{"formula": "Cu2BeSiSe4", "sg": "I-4", "xc": "r2SCAN", "formation energy [eV/atom]": -0.51}